DFT results

## Tl2SrO4 (Pnma)
r2SCAN results
nearest-neighbour bond length d(Tl–O): 2.16 Å
nearest-neighbour bond length d(Sr–O): 2.57 Å

## GeRb4S6Si (Cm)
r²SCAN+rVV10 results
nearest-neighbour bond length d(Si–S): 2.08 Å
nearest-neighbour bond length d(Ge–S): 2.15 Å
nearest-neighbour bond length d(Rb–S): 3.24 Å

## Ac3O8Rb4Y (R-3m)
r2SCAN results
nearest-neighbour bond length d(Y–O): 2.37 Å
nearest-neighbour bond length d(Ac–O): 2.51 Å
nearest-neighbour bond length d(Rb–O): 2.98 Å

## CaCu2Ga2La (P-3m1)
r2SCAN results
nearest-neighbour bond length d(Cu–Ga): 2.48 Å
nearest-neighbour bond length d(Ca–Cu): 3.15 Å
nearest-neighbour bond length d(La–Ga): 3.23 Å